First-principles data

When the (107) surface of Ti2V2Ru in I4/mmm, no. 139 is calculated with r2SCAN, the surface formation energy is 2.49 J m-2. We ran r2SCAN+rVV10 on AgZnGaSe3 in C2221, no. 20 and found that its volume is 23.8 A^3/atom. When Hf3N in P63/mmc, no. 194 is calculated with r2SCAN, the volume is 17.2 A^3/atom. When SrS3 in Aea2 is calculated with HSE06, the theoretical minimum direct energy gap is 2.07 eV and the theoretical E_g^SOC is 2.07 eV.